Simulation summary

Formula & Space group & Functional & Mean relative phonon linewidth at 300 K (dispersion-corrected r2SCAN) [%] \\
\hline
AsCuGeTe & R3m, #160 & Boltzmann equation in r2SCAN+rVV10 & 0.8 \\